r2SCAN+rVV10 gives C13H13ClFNO6 (#4) an avg. Bader charge (C) of 0.39 e, an avg. Bader charge (H) of 0.09 e, an avg. Bader charge (O) of -0.95 e, an avg. Bader charge (N) of 0.44 e, an avg. Bader charge (Cl) of -0.24 e and an avg. Bader charge (F) of -0.67 e.
r2SCAN meta-GGA predicts that SrMgZn2 (#62) has an avg. Bader charge (Sr) of 1.34 e, an avg. Bader charge (Mg) of 1.23 e and an avg. Bader charge (Zn) of -1.29 e.
r2SCAN+rVV10 predicts that C13H12CuN2O8 (#2) has an avg. Bader charge (N) of -1.34 e, an avg. Bader charge (H) of 0.34 e, an avg. Bader charge (Cu) of 1.18 e, an avg. Bader charge (C) of 0.56 e and an avg. Bader charge (O) of -1.24 e.
r2SCAN meta-GGA gives Mg4Ir2InGe (#187) an avg. Bader charge (Mg) of 1.54 e, an avg. Bader charge (Ir) of -2.94 e, an avg. Bader charge (In) of 0.00 e and an avg. Bader charge (Ge) of -0.31 e.
r2SCAN meta-GGA predicts that Fr3TlF6 (#14) has an avg. Bader charge (Fr) of 0.94 e, an avg. Bader charge (Tl) of 1.90 e and an avg. Bader charge (F) of -0.79 e.
r2SCAN meta-GGA predicts that Fe2CoP (#82) has an avg. Bader charge (Fe) of 0.42 e, an avg. Bader charge (Co) of 0.04 e and an avg. Bader charge (P) of -0.88 e.
r2SCAN+rVV10 gives TlCd2InCl8 (C2/m) an avg. Bader charge (Tl) of 0.78 e, an avg. Bader charge (Cd) of 1.22 e, an avg. Bader charge (In) of 1.76 e and an avg. Bader charge (Cl) of -0.62 e.
r2SCAN+U gives K3NpF6 (#14) an avg. Bader charge (K) of 0.89 e, an avg. Bader charge (Np) of 2.31 e and an avg. Bader charge (F) of -0.83 e.
r2SCAN+rVV10 gives C11H16O6 (#4) an avg. Bader charge (C) of 0.45 e, an avg. Bader charge (H) of 0.14 e and an avg. Bader charge (O) of -1.19 e.
r2SCAN meta-GGA predicts that Ag2(NO3)Br (#62) has an avg. Bader charge (Ag) of 0.66 e, an avg. Bader charge (N) of 0.87 e, an avg. Bader charge (Br) of -0.48 e and an avg. Bader charge (O) of -0.57 e.
r2SCAN meta-GGA predicts that CdBeO2 (#33) has an avg. Bader charge (Cd) of 1.21 e, an avg. Bader charge (Be) of 1.76 e and an avg. Bader charge (O) of -1.49 e.
r2SCAN meta-GGA gives Li3Ir2Ga3 (#160) an avg. Bader charge (Li) of 0.85 e, an avg. Bader charge (Ir) of -1.68 e and an avg. Bader charge (Ga) of 0.27 e.